non-crystalline S-Ge-Ag (27 at.% Ge and 15 at.% Ag, balance S) by r2SCAN (remark: a learned potential made the glass) => static k value 10.5
amorphous Si79Al21 oxynitride with 32% N by r2SCAN (remark: a learned potential made the glass) => static k value 6.38
non-crystalline tin germanium tungsten aluminum oxide (Sn0.5Ge0.28W0.17Al0.05O2.145) by r2SCAN (remark: a learned potential made the glass) => static k value 11.3
non-crystalline Se-Sb-Te (40 at.% Sb and 12 at.% Te, balance Se) by r2SCAN (remark: a learned potential made the glass) => static k value 36.0
non-crystalline silicon potassium sodium boron oxide (Si0.52K0.3Na0.1B0.08O1.36) by r2SCAN (remark: a learned potential made the glass) => static k value 5.90
non-crystalline Al18.8B11Mg5.7Si5.3O55.7N3.6 by r2SCAN (remark: a learned potential made the glass) => static k value 6.98
non-crystalline Ta-Al-Nb-O (cation ratio Ta:Al:Nb = 80:12:8) by r2SCAN (remark: a learned potential made the glass) => static k value 17.0
non-crystalline Ge-Se-As-Te (30 at.% Se, 25 at.% As and 5 at.% Te, balance Ge) by r2SCAN (remark: a learned potential made the glass) => static k value 18.5
non-crystalline silicon boron aluminum oxide (Si0.5B0.43Al0.07O1.75) by r2SCAN (remark: a learned potential made the glass) => static k value 3.63
non-crystalline Si33.5B5.9O30.3N30.3 by r2SCAN (remark: a learned potential made the glass) => static k value 6.10
non-crystalline hafnium titanium tantalum oxide (Hf0.5Ti0.31Ta0.19O2.095) by r2SCAN (remark: a learned potential made the glass) => static k value 23.8
non-crystalline (Ti0.55Hf0.45)O2 by r2SCAN (remark: a learned potential made the glass) => static k value 25.1
non-crystalline boron silicon oxide (B0.5Si0.5O1.75) by r2SCAN (remark: a learned potential made the glass) => static k value 3.69
non-crystalline Si23.7Al6.7Y6.7O54.2N8.8 by r2SCAN (remark: a learned potential made the glass) => static k value 8.19
amorphous H50Si23C15N12 at 2.273 g/cm³ by r2SCAN (remark: a learned potential made the glass) => static k value 7.60
amorphous Si67B33 oxide by r2SCAN (remark: a learned potential made the glass) => static k value 3.59